{"compound": "zinc metagermanate", "space_group": "Pmma", "method": "r2SCAN meta-GGA", "electric field gradient V_zz at Zn [×10²¹ V/m²]": 14.9, "Zn quadrupolar asymmetry parameter η_Q": 0.05, "magnitude of the Zn quadrupole coupling constant [MHz]": 43.9, "frequency of the uppermost Zn NQR line [MHz]": 13.2, "electric field gradient V_zz at Ge [×10²¹ V/m²]": -6.20, "Ge quadrupolar asymmetry parameter η_Q": 0.34}
{"compound": "Sr3ScRhO6", "space_group": "R-3c", "method": "r2SCAN meta-GGA", "electric field gradient V_zz at Sr [×10²¹ V/m²]": 4.40, "Sr quadrupolar asymmetry parameter η_Q": 0.36, "magnitude of the Sr quadrupole coupling constant [MHz]": 32.5, "frequency of the uppermost Sr NQR line [MHz]": 5.35, "electric field gradient V_zz at Sc [×10²¹ V/m²]": -5.36, "Sc quadrupolar asymmetry parameter η_Q": 0.00}
{"compound": "Ga2 La5 Sn2", "space_group": "Cmce", "method": "r2SCAN meta-GGA", "electric field gradient V_zz at Ga [×10²¹ V/m²]": -3.18, "Ga quadrupolar asymmetry parameter η_Q": 0.60, "magnitude of the Ga quadrupole coupling constant [MHz]": 13.2, "frequency of the uppermost Ga NQR line [MHz]": 6.96, "electric field gradient V_zz at Sn [×10²¹ V/m²]": 11.6, "Sn quadrupolar asymmetry parameter η_Q": 0.08}
{"compound": "gadolinium metaborate", "space_group": "C2/c", "method": "r2SCAN meta-GGA", "electric field gradient V_zz at Gd [×10²¹ V/m²]": -12.4, "Gd quadrupolar asymmetry parameter η_Q": 0.24, "magnitude of the Gd quadrupole coupling constant [MHz]": 380, "frequency of the uppermost Gd NQR line [MHz]": 192}